Compound & Symmetry & Method & Remark & Result \\
\hline
tetragonal PtSe & P4$_{2}$/mmc, tetragonal & HSE06 + SOC & - & thermoelectric power of the undoped crystal at 600 K with density-of-states scattering -600 uV/K; thermoelectric power of the undoped crystal at 900 K with density-of-states scattering -461 uV/K \\
cubic ordered Cd$_{0.125}$Zn$_{0.875}$Se & F$\bar{4}$3m, cubic & r2SCAN + SOC & - & thermoelectric power of the undoped crystal at 900 K with density-of-states scattering -859 uV/K \\
monoclinic Cu$_{2}$ZnSnTeSe$_{3}$ & Cm, monoclinic & r2SCAN + SOC & The undoped crystal's own electrons and holes change the coefficient by 10 μV/K or more up to 10¹⁹ per cm³ at 300 K, up to 10²⁰ at 600 K and up to 10²⁰ at 900 K, and the second set's often at heavier doping and lower temperature too. Those values, of which some even have their sign reversed, hang on the overlap, and on giving electrons and holes the same relaxation time. r2SCAN can close a real gap. HSE06 gives these bands a gap of 0.48 eV & thermoelectric power of the undoped crystal at 300 K with density-of-states scattering -90 uV/K; thermoelectric power of the undoped crystal at 600 K with density-of-states scattering -86 uV/K; thermoelectric power of the undoped crystal at 900 K with density-of-states scattering -74 uV/K \\
orthorhombic ordered GeTe$_{0.8}$S$_{0.2}$ & Imm2, orthorhombic & r2SCAN + SOC & The undoped crystal's own electrons and holes change the coefficient by 10 μV/K or more up to 10¹⁹ per cm³ at 600 K and up to 10¹⁹ at 900 K, and the second set's often at heavier doping and lower temperature too. Those values hang on the gap, and on giving electrons and holes the same relaxation time. r2SCAN usually makes a gap too narrow. HSE06 gives these bands a gap of 0.47 eV & thermoelectric power of the undoped crystal at 300 K with density-of-states scattering 450 uV/K; thermoelectric power of the undoped crystal at 600 K with density-of-states scattering 234 uV/K; thermoelectric power of the undoped crystal at 900 K with density-of-states scattering 158 uV/K \\